Simulation summary

In(101) on a brookite-type TiO₂(110) substrate
functional: r2SCAN+rVV10
spacing: 2.20 Å

Pt(111) on CaZrO3(001) (orthorhombic perovskite structure)
functional: r2SCAN+rVV10
spacing: 2.02 Å

Bi(0001) on a Ta₂O₅(110) substrate
functional: r2SCAN+rVV10
spacing: 2.31 Å

Co(0001) on an Al-ended V₂AlC(0001) substrate
functional: r2SCAN+rVV10
spacing: 2.10 Å